Simulation summary

According to GGA-PBEsol, a neutral Sb vacancy (site 2 of 3) in Cu8Sb3As in P4mm (24-atom cell, from the pure elements) has an energy of formation of 1.75 eV. According to MACE-MPA-0+D3(BJ) (machine-learned potential), a neutral Sb vacancy in Al$_4$PAs$_2$Sb in Pmm2 (pure-element reservoirs, 32-atom supercell) has an energy of formation of 2.56 eV. According to GGA-PBE, a neutral monovacancy in t-Se (pure-element reservoirs, 27-atom supercell) (remark: doubtful: it relaxed to a cell whose proportions differ from the given one's by over 8%) has an energy of formation of 1.18 eV. At the SevenNet-0 (machine-learned potential) level, a neutral Hf vacancy in HfAl$_3$ in C2/m (32-atom cell, Al-rich growth conditions) shows an energy of formation of 0.64 eV. At the r2SCAN+rVV10 level, a neutral As-on-Ag antisite in SrAgNiAs$_2$ in I$\bar{4}$m2 ((001) biaxial strain ε = +2%, 25-atom cell, relative to the pure elements) (remark: doubtful: it includes the strain energy of another functional's geometry) shows an energy of formation of 0.85 eV. At the SCAN level, a neutral Sb vacancy in a sheet of BiSbTe$_3$ (pure-element reservoirs, 20-atom supercell) (remark: doubtful: it includes the strain energy of another functional's geometry) shows an energy of formation of 1.55 eV. According to GGA-PBEsol, a neutral Ba vacancy in Ba2LaTaO6 in R-3 (40-atom cell, from the pure elements) (remark: doubtful) has an energy of formation of 8.17 eV. According to MACE-MPA-0 (machine-learned potential), a neutral Al vacancy (next to 1 As and 3 P) in Al$_2$PAs in R3m (pure-element reservoirs, 52-atom supercell) has an energy of formation of 3.59 eV.